compound & space group & case & method & result \\
\hline
trigonal MgHg2O3 & P3m1 & - & PET-OMAD-S (machine-learned potential) & lowest optical phonon at the zone centre (negative if imaginary) -33.93 cm⁻¹ \\
wolframite InTaO4 & P2/c & +0.5% uniaxial strain along [010] & r2SCAN & calculated band gap 4.3 eV \\
rhombohedral LiClF6 & R-3 & - & PBEsol & mean electronic relative permittivity 2.059; long-wavelength refractive index (mean over directions) 1.435; birefringence (extraordinary less ordinary index) 0.082 \\
orthorhombic WMoIrRh & Pmmm & - & HISS & calculated band gap 0.0 eV \\